CuZr4Ge [P4/mcc] by r²SCAN => mean net atomic charge of Zr from Bader analysis 0.76 e, mean net atomic charge of Cu from Bader analysis -1.47 e, mean net atomic charge of Ge from Bader analysis -1.57 e
AuYCaTe2Se [Cmcm] by HSE => calculated direct gap Eg^dir 1.33 eV, calculated Eg (with SOC) 1.15 eV, calculated lowest direct bandgap including spin-orbit interaction 1.15 eV
BaCaSn [P-62m] by r²SCAN => small-sphere absorption in water over the 400–700 nm range 18 μm²/μm³, small-sphere absorption in water over the 700–1350 nm range 2.9 μm²/μm³
Sn2AuFe [P-3m1] by r²SCAN => mean net atomic charge of Fe from Bader analysis 0.18 e, mean net atomic charge of Au from Bader analysis -0.92 e, mean net atomic charge of Sn from Bader analysis 0.37 e